Computed values

Calculations on the reaction SiCl3N(CH3)2* → SiCl2N(CH3)2* + Cl* on Ru/Si-terminated CsCl-type RuSi(110) with harmonic transition-state theory on RPBE//rev-vdW-DF2 (remark: the reactant is unbound in this method, so this means little) yield a log10 k_fwd (s⁻¹) at 200 °C of 0.7, a log10 k_fwd (s⁻¹) at 300 °C of 2.7 and a log10 k_fwd (s⁻¹) at 400 °C of 4.1.